First-principles data

- gas-phase electron-impact dissociative ionization NiCl2(C2H4) + e⁻ → Cl⁺ + NiCl(C2H4) + 2e⁻: r2SCAN-D4//ωB97X-D3(BJ) (remark: not checked against measurements) 0 K thermochemical limit for the reaction 15.74 eV
- e + AsOF2 → F + AsOF+ + 2e (dissociative ionization, gas phase): ωB97M-V//ωB97X-D3(BJ) (remark: not checked against measurements) 0 K thermochemical limit for the reaction 13.67 eV
- Mn⁺ production in the gas phase through e⁻ + MnS → Mn⁺ + S + 2e⁻: B2GP-PLYP-D3(BJ)//ωB97X-D3(BJ) (remark: not checked against measurements) 0 K thermochemical limit for the reaction 10.02 eV
- gas-phase dissociative electron attachment e⁻ + ZnEt(NHtBu) → Zn(NHtBu) + C2H5⁻: ωB97M-V//ωB97X-D3(BJ) (remark: not checked against measurements) 0 K thermochemical limit for the reaction 3.26 eV